## ZnGeN2 (P-6m2)
rev-vdW-DF2 results
length of lattice vector a: 3.298 Å
cell parameter along the c axis: 5.553 Å
density: 5.271 g/cc
average distance from each atom to its closest neighbor: 1.904 Å

## ordered Sn₀.₅Ge₀.₅ (F4̄3m, #216)
DFT-PBE results
length of lattice vector a: 6.206 Å
density: 5.318 g/cc
average distance from each atom to its closest neighbor: 2.687 Å
shortest center-to-vertex distance in the Ge coordination polyhedron: 2.687 Å
longest center-to-vertex distance in the Ge coordination polyhedron: 2.687 Å